[PBEsol] Mg4MnO5 (I4/mmm), -1% biaxial strain in the (001) plane: lattice strain perpendicular to the (001) planes = 0.775 %
[PBE] tetragonal ordered Fe₃Ge₀.₅Si₀.₅ (P4/mmm, tetragonal), -2% (001) biaxial strain: lattice strain perpendicular to the (001) planes = 2.670 %
[PBE] tetragonal NbO₆Sr₂Ti (P4/mmm, tetragonal), -2% (001) biaxial strain: lattice strain perpendicular to the (001) planes = 1.205 %
[PBE] L10 PtZn, +2% (001) biaxial strain: lattice strain perpendicular to the (001) planes = -2.938 %
[PBEsol] tetragonal Au₂LaMn (P4/mmm, tetragonal), +2% (001) biaxial strain: lattice strain perpendicular to the (001) planes = -2.116 %
[PBE] tetragonal ordered Ge₀.₂Si₀.₈C (I4̄m2, tetragonal), +1.6% (001) biaxial strain: lattice strain perpendicular to the (001) planes = -1.096 %
[PBEsol] tetragonal Al₁₀Co₂Cu₂Ir (P4mm, tetragonal), +1% (001) biaxial strain (remark: doubtful): lattice strain perpendicular to the (001) planes = -0.561 %
[PBE] tetragonal ordered InP₀.₈As₀.₂ (I4̄m2, tetragonal), -1.5% (001) biaxial strain: lattice strain perpendicular to the (001) planes = 1.565 %
[PBEsol] Mn5CdSe (P4/mmm), +0.8% biaxial strain in the (001) plane: lattice strain perpendicular to the (001) planes = -0.836 %
[r²SCAN] tetragonal CIn₂KSb (P4mm, tetragonal), +3% (001) biaxial strain: lattice strain perpendicular to the (001) planes = -3.454 %
[PBEsol] alpha-LiFeO2-type lithium indium oxide, -3.6% (001) biaxial strain: lattice strain perpendicular to the (001) planes = 8.217 %
[PBE] tetragonal ordered In₀.₅Al₀.₅Bi (P4̄m2, tetragonal), +2.4% (001) biaxial strain: lattice strain perpendicular to the (001) planes = -2.622 %
[PBE] tetragonal Pt₃W (I4/mmm, tetragonal), -0.75% (001) biaxial strain: lattice strain perpendicular to the (001) planes = 0.895 %
[rev-vdW-DF2] tetragonal BFO, +1.6% (001) biaxial strain: lattice strain perpendicular to the (001) planes = -2.181 %
[PBE] tetragonal CMoTi (I4̄m2, tetragonal), -0.5% (001) biaxial strain: lattice strain perpendicular to the (001) planes = 0.455 %
[PBE] Ti2AgCu (P4mm), -0.75% biaxial strain in the (001) plane: lattice strain perpendicular to the (001) planes = 1.055 %
[PBEsol] tetragonal FeMnNi₃Pd₃ (P4̄m2, tetragonal), -1% (001) biaxial strain: lattice strain perpendicular to the (001) planes = 1.136 %
[LDA] HfTiO4 (I-4m2), +0.8% biaxial strain in the (001) plane: lattice strain perpendicular to the (001) planes = -1.079 %
[PBEsol] tetragonal ordered Hf₀.₅Ti₀.₅N (P4/mmm, tetragonal), +2% (001) biaxial strain: lattice strain perpendicular to the (001) planes = -0.847 %
[PBE] tetragonal HgMnTe₂ (P4̄m2, tetragonal), +1.5% (001) biaxial strain: lattice strain perpendicular to the (001) planes = -2.066 %
[PBEsol] tetragonal ordered PbZr₀.₅Ti₀.₅O₃ (P4mm, tetragonal), +0.8% (001) biaxial strain: lattice strain perpendicular to the (001) planes = -1.236 %
[PBEsol] tetragonal CoGe₂PdPt₂Si₂ (I4mm, tetragonal), +1% (001) biaxial strain: lattice strain perpendicular to the (001) planes = -0.735 %
[PBE] tetragonal B₂Fe₅Si (I4/mcm, tetragonal), -0.8% (001) biaxial strain: lattice strain perpendicular to the (001) planes = 0.800 %
[PBE] Rb3TiF7 (P4/mbm), +0.5% biaxial strain in the (001) plane: lattice strain perpendicular to the (001) planes = -0.409 %